{"formula": "CsPuIrO6", "sg": "C2/m", "xc": "r2SCAN+U", "total magnetic moment per atom [Bohr magnetons per atom]": 0.08}
{"formula": "AgCoF₃", "sg": "R3̄c", "xc": "r2SCAN+U", "electron effective mass [m_e]": 0.48}